Formula  System  Theory  Remark  Shortest nonbonded distance from adsorbate W to surface Cl [Å]  Largest change in W-F bond length on adsorption [Å]
adsorbed WF6 on β-Si3N4(0001) terminated with 6.0 Cl plus 6.0 NH per nm²  intact molecule, surface coverage 0.67 nm^-2  r²SCAN+rVV10  at best metastable, as a reacted form is lower in r2SCAN+rVV10  4.05  0.005